formula	case	functional	remark	result
amorphous HfO$_{2}$ film surface with an areal OH density of 6.7/nm²	H2O adsorbed on a full inhibitor layer of methanethiol (bound by MeSH + OH* → CH3S* + H2O; 3.3 per nm²), 1.19 nm² cell	optB88-vdW//r²SCAN+rVV10	r2SCAN+rVV10 missed its lab check on layers' densities and losses; one patch of a glass that a learned potential made	molecular E$_{ads}$, negative for exothermic adsorption -0.47 eV
W (110), bare	MoOF4 adsorbed on a full inhibitor layer of butanethiol (bound by BuSH → C4H9S* + ½ H2; 6.1 per nm²), 1.48 nm² cell	transition-state theory on optB88-vdW//r²SCAN+rVV10	not checked against measurements; the adsorbed precursor is ionized, so this holds only at about one per cell; with estimated vibrations	molecular desorption activation energy from the local Arrhenius slope at 400 °C 1.08 eV; log10 of the molecular desorption rate constant in s⁻¹ at 250 °C 5.5; log10 of the molecular desorption rate constant in s⁻¹ at 400 °C 7.8; log10 of the molecular desorption rate constant in s⁻¹ at 550 °C 9.3
dehydrated a-SiO$_{2}$ (1.4 free OH nm⁻², strained and exposed Si)	reaction Ru(tmm)(CO)3 → Ru(tmm)(CO)2* + CO (Ru(tmm)(CO)3 = tricarbonyl(trimethylenemethane)ruthenium) at a full inhibitor layer of (dimethylamino)trimethylsilane (bound by SiMe3(NMe2) → SiC3H9* + C2H6N*; 0.7 per nm²), 1.45 nm² cell	optB88-vdW//r²SCAN+rVV10	not checked against measurements; one patch of a glass that a learned potential made; the slab has a lower form	TS energy relative to separated reactants 0.56 eV; barrier height measured from the adsorbed state 1.50 eV; increase in TS energy caused by the inhibitor, relative to the uninhibited surface, each at its best site -0.42 eV; E(adsorbed products) − E(separated reactants) 0.35 eV; energy of the separated products relative to the separated reactants 0.62 eV
TiN (100), bare	reaction Ru(cymene)(chd) → Ru(cymene)* + chd* (Ru(cymene)(chd) = (1,3-cyclohexadiene)(p-cymene)ruthenium) at a full inhibitor layer of butanethiol (bound by BuSH → C4H9S* + ½ H2; 5.6 per nm²), 1.78 nm² cell, gas at 10 Pa	transition-state theory on r²SCAN+rVV10	not checked against measurements; a structure isn't fully relaxed; a surface atom is drawn up, over an unknown barrier; from a constrained structure, not a true saddle; its electronic state is in doubt; the final products' energy is unknown; the inhibitors move aside, over an unknown barrier; the reference layer relaxed to a lower form; the top may be a constrained point on the way into the layer; with estimated vibrations	log10(r$_{net}$ / s⁻¹) per site at 150 °C, competing reactions neglected -99.7; log10(r$_{net}$ / s⁻¹) per site at 250 °C, competing reactions neglected -81.1; log10(r$_{net}$ / s⁻¹) per site at 350 °C, competing reactions neglected -68.5
Cu (111), bare	tris(tert-butoxy)(hydroxy)silane adsorbed on a full inhibitor layer of butanethiol (bound by BuSH → C4H9S* + ½ H2; 6.1 per nm²), less one molecule per cell,, 1.48 nm² cell	transition-state theory on optB88-vdW//r²SCAN+rVV10	not checked against measurements; with estimated vibrations	log10 of the molecular desorption rate constant in s⁻¹ at 150 °C 10.3; log10 of the molecular desorption rate constant in s⁻¹ at 250 °C 12.1
Ru (0001), bare	reaction C7H18NSi* + H2 → SiMe3(NEt2) + H* at a full inhibitor layer of (diethylamino)trimethylsilane (bound by SiMe3(NEt2) → SiC7H18N* + ½ H2; 1.9 per nm²), 1.57 nm² cell	optB88-vdW//r²SCAN+rVV10	r2SCAN+rVV10 missed its lab check on layers' densities and losses; the saddle covers only part of the step	TS energy relative to separated reactants 0.09 eV; largest on-path barrier, referenced to a local minimum along the path 0.86 eV